Computed values

structurally rearranged OH-functionalized amorphous SiO2 that has adsorbed 5.5 HF molecules per square nanometer, 1.45 nm² cell
functional: r2SCAN+rVV10
remark: a rebuilt layer, which a real surface needn't reach; one patch of a glass that a learned potential made
pre-modification mean Bader charge, lifted surface O bonded to 3 added H: -1.68 e
mean Bader charge of lifted surface O bonded to 3 H from the added atoms, after modification: -1.25 e

elementary step Mo(N(CH3)2)4(ads) → Mo(N(CH3)2)3(ads) + N(CH3)2(ads) on an Mo(321) surface precovered by 5.4 Si per nm², 1.67 nm² cell
functional: harmonic transition-state theory on r2SCAN+rVV10//rev-vdW-DF2
remark: the same calculation in rev-vdW-DF2 missed its lab check on clean surfaces' barriers; the barrier may be too high, as the path starts above the reactants' lowest state; only an estimate, as no saddle converged; may be too fast, as any rise to the separated fragments isn't counted
log10 of the forward rate constant in s⁻¹ at 200 °C: 7.0
log10 of the forward rate constant in s⁻¹ at 300 °C: 8.1
log10 of the forward rate constant in s⁻¹ at 400 °C: 8.9
log10 of the reaction probability per incident gas molecule at 300 °C: 0.0

bare Rh(100) following fluorine adsorption, 10.5 × 10¹⁴ cm⁻² F added, reaction 1/2 F2(g) → F(surface), 1.15 nm² cell
functional: RPBE//r2SCAN+rVV10
remark: r2SCAN+rVV10 missed its lab check
mean ΔE_rxn from zero up to this coverage: -2.26 eV
mean energy of reaction for raising the coverage from 7.0 per nm² to this value: -1.94 eV

LaF3(0001), ligand transfer F* + BBr3 → Br* + BFBr2, which hands Br to a top La atom (originally bonded to 9 F), 1.33 nm² cell
functional: r2SCAN+rVV10
zero-point correction to the activation barrier from the adsorbed state: -0.01 eV
ZPE correction to the transition-state energy (vs. separated reactants): 0.03 eV
zero-point correction to the adsorption energy before reaction: 0.04 eV
ZPE(separated products) − ZPE(separated reactants): 0.03 eV

(-111)-oriented monoclinic HfO2 after surface hydroxylation (2.3 × 10¹⁴ terminal and 2.3 × 10¹⁴ bridging OH groups/cm²), O atom (in C3H8AlO2; bonded to C and Al, and to Hf of the surface) of the adsorbed product of the step O-AlMe(OiPr)* + H2O → O-Al(OH)(OiPr)* + CH4 (earlier: AlMe2(OiPr) monomer binds at O-H and loses Me as CH4), coverage 0.76 per nm²
functional: PBEsol ΔSCF on r2SCAN+rVV10 geometries
remark: not checked against measurements; the product may have lower forms
ΔBE(O 1s) vs. O bonded to C and Al in AlMe2(OiPr)(g): -0.07 eV

otherwise clean Si(001)-(2×1) surface, reaction CH2* → CH* + H* (decomposition of an adsorbed fragment; the group's H moves to a surface Si atom that is two bonds from its site) bridging the two atoms of one dimer (Si and Si), 2.36 nm² cell
functional: RPBE//r2SCAN+rVV10
remark: not checked against measurements
E_rxn: 0.76 eV
reaction energy to the product, at the best site found: 0.67 eV

a-In-Zn-O (cation ratio In:Zn = 1:2), 84 O atoms, defect-free, quenched sample 3
functional: LAK on r2SCAN geometries
remark: such values missed their lab check; a learned potential made the glass
average magnitude of the ¹⁷O quadrupole coupling constant C_Q over all O atoms: 2.11 MHz
site-averaged magnitude of the ¹⁷O NMR quadrupolar coupling C_Q (3 sites with 3 metal atoms in the first coordination shell): 3.70 MHz
site-averaged magnitude of the ¹⁷O NMR quadrupolar coupling C_Q (76 sites with 4 metal atoms in the first coordination shell): 2.04 MHz
site-averaged magnitude of the ¹⁷O NMR quadrupolar coupling C_Q (5 sites with 5 metal atoms in the first coordination shell): 2.18 MHz

a-In-Ga-O (cation ratio In:Ga = 2:1), O atom (bonded to 3 In at 2.12 to 2.18 Å), defect-free, quenched sample 8
functional: LAK on r2SCAN geometries
remark: such values missed their lab check; a learned potential made the glass; the sign means little, as η is near 1
¹⁷O C_Q: -4.56 MHz